DFT results

RPBE run on Nb2VB6 in R-3m (remark: doubtful: it includes the strain energy of another functional's geometry) finished: ΔE_mix vs. P6/mmm NbB2 and P6/mmm VB2 = 24.21 meV/atom